Q: What does TASK on r2SCAN geometries give for Ti-doped ZnO (P63mc, 6.25% of Zn sites substituted, 2.6×10²¹ cm⁻³) (periodically repeated neutral dopants, lattice constants fixed at the undoped r2SCAN values, no SOC) (remark: not checked against measurements; dopant states pin the Fermi level, so the carrier count is an estimate)?
A: The Ti character of the CBM is 1.6 % and the energy of the minority-spin conduction band edge relative to the majority-spin edge is 0.087 eV.

Task: estimate the transition-state theory on rev-vdW-DF2//r2SCAN+rVV10 (no better than guessing on published processes) result for the initial uptake of triisobutylaluminium with no inhibitor on bare Mo(110) versus amorphous SiO2 with 4.1 OH per nm² (precursor at 10 Pa) (remark: this method missed its lab check on sticking probabilities; first steps on ideal surfaces, not a film's selectivity; one patch of a glass that a learned potential made; the slab has a lower form; this approach missed its lab check on selectivity; uptake on Mo(110) may be too high).
Answer: decadic logarithm of the uptake rate ratio r(Mo(110))/r(SiO<sub>2</sub>) at 150 °C 0.0, decadic logarithm of the uptake rate ratio r(Mo(110))/r(SiO<sub>2</sub>) at 250 °C 0.0 and decadic logarithm of the uptake rate ratio r(Mo(110))/r(SiO<sub>2</sub>) at 350 °C 0.4

Task: estimate the DFT-HSE06 result for Hf-doped wurtzite AlN with Hf on 6.25% of cation sites and charge-compensating vacancies on 2.08% of cation sites (relaxed lattice parameters and positions (zero stress), one Al<sub>44</sub>Hf<sub>3</sub>N<sub>48</sub> SQS, no configurational averaging).
Answer: static relative permittivity ε<sub>r</sub> normal to c at constant strain 8.21 and static dielectric constant along c at fixed strain 9.98

Task: estimate the transition-state theory on rev-vdW-DF2//r2SCAN+rVV10 result for butyltrihydroxysilane adsorbed on amorphous SiO2 with 4.1 OH per nm² (1.45 nm² cell, gas at 10 Pa) (remark: not checked against measurements; one patch of a glass that a learned potential made; the slab has a lower form).
Answer: log10 of the equilibrium site occupancy (fraction of sites) by the intact molecule at 250 °C, neglecting reactions -4.3